Calculated properties

## Mg_4 cluster adsorbed on the α-cristobalite SiO2(101) surface at a coverage of 4.9 single silanols/nm², unreacted adsorbed state
rev-vdW-DF2 results
remark: the same calculation in r2SCAN+rVV10 missed its lab check; may include a change of the surface itself
energy of the heaped or upright form less the flat-lying form: -0.52 eV